Calculated properties

2H-GaCuO$_{2}$
functional: DFT-PBEsol
orientation-averaged phonon thermal conductivity at 300 K: 28.38 W m⁻¹ K⁻¹
lattice contribution to the thermal conductivity normal to the c axis at 300 K: 21.75 W m⁻¹ K⁻¹
c-axis lattice thermal conductivity at 300 K: 41.66 W m⁻¹ K⁻¹
direction-averaged lattice contribution to the thermal conductivity at 300 K with every element isotopically pure: 28.92 W m⁻¹ K⁻¹

trigonal Al$_{3}$P$_{2}$As [P3m1]
functional: HSE12
calculated minimum direct band gap: 3.557 eV

orthorhombic W$_{2}$TiMoTe$_{8}$ [Pmm2]
functional: MS-B86bl
remark: doubtful: it includes the strain energy of another functional's geometry
formation energy per atom: -0.23 eV per atom

trigonal Ta$_{2}$NbV$_{3}$C$_{3}$ [P3m1]
functional: mBEEF
remark: doubtful: it includes the strain energy of another functional's geometry
formation energy per atom: -0.50 eV per atom

monoclinic ZrSe$_{3}$ [P2$_{1}$/m], +1% [010] uniaxial strain
functional: DFT (LDA)
calculated minimum direct band gap: 0.608 eV

RbZnInBr6 [P312]
functional: B3PW91
calculated minimum direct band gap: 4.243 eV

triclinic Ga$_{2}$Sb$_{2}$TeS$_{3}$Se$_{2}$ [P1]
functional: GW (G₀W₀@r²SCAN)
calculated band gap E$_{g}$: 2.16 eV

rhombohedral SrBi$_{2}$SnO$_{6}$ [R3], at a pressure of 4 GPa
functional: r²SCAN+D3(BJ)
min. optical phonon freq. at Γ (imag. as negative): 84.68 cm^-1
ε$_{∞}$ (isotropic average): 5.239
isotropically averaged refractive index n(λ → ∞): 2.289
optical birefringence (extraordinary minus ordinary): -0.090

hexagonal HfZrCSe [P-6m2]
functional: DFT-r2SCAN
phonon resistivity ρ$_{ph}$ perpendicular to c at T = 300 K: 14.63 μΩ·cm
phonon-induced electrical resistivity in the c direction at 300 K: 31.98 μΩ·cm
electron-phonon mass enhancement parameter λ: 0.160
electron MFP at 300 K: 20.37 nm

Ca4MgSe5 [R-3m]
functional: DFT-r2SCAN
volume per atom: 24.9 A^3/atom

CoMn2Ni [P4/mmm]
functional: DFT-PBEsol
remark: not the ground state
aggregate compressional wave velocity V$_{P}$: 8.121 km s⁻¹
transverse elastic wave velocity in the polycrystal: 4.083 km s⁻¹
Debye temperature from elastic constants: 627.1 K

tetragonal LaAgAu$_{2}$ [I4/mmm]
functional: mBEEF
N(E) within ~0.2 eV of E$_{F}$: 0.428 states/eV per atom
mean Fermi speed: 6.707 10⁵ m/s